A niobium-for-aluminum substitution in 2H-aluminum nitride was studied in HSE, where its spectral width of the emission at T = 300 K (e⁻ capture, initial q = +2) equals 0.70 eV.
A platinum-for-titanium substitution in rutile titanium dioxide [P42/mnm, no. 136] was studied in DD-RSH-CAM (remark: a charge may not be stable), where its spectral width of the emission at T = 300 K (e⁻ capture, initial q = +1) equals 0.69 eV.
Within HSE, a bromine-for-selenium substitution in 2H-tungsten diselenide (remark: not converged with the cell's size; this method missed its lab check on levels) is found to have a spectral width of the emission at T = 300 K (h⁺ capture, initial q = 0) of 0.22 eV.
Within HSE, a ruthenium-for-aluminum substitution in zinc blende aluminum arsenide [F-43m, no. 216] is found to have a spectral width of the emission at T = 300 K (e⁻ capture, initial q = +1) of 0.27 eV.
A boron-for-oxygen substitution in alpha-alumina was studied in HSE, where its spectral width of the emission at T = 300 K (h⁺ capture, initial q = +1) equals 0.92 eV.
Within DD-RSH-CAM, an arsenic-for-oxygen substitution in B1 magnesium oxide (remark: this method missed its lab check on levels) is found to have a spectral width of the emission at T = 300 K (h⁺ capture, initial q = -1) of 0.72 eV.
Within DD-RSH-CAM, a niobium-for-carbon substitution in 3C-silicon carbide [F-43m, no. 216] (remark: a less sure level; a charge may not be stable) is found to have a spectral width of the emission at T = 300 K (e⁻ capture, initial q = +2) of 0.41 eV.
An antimony-for-selenium substitution in monoclinic arsenic triselenide [P21/c, no. 14] (4e Wyckoff site, 2 As neighbours, mean distance 2.45 Å) was studied in HSE (remark: not checked against measurements), where its spectral width of the emission at T = 300 K (h⁺ capture, initial q = -1) equals 0.21 eV.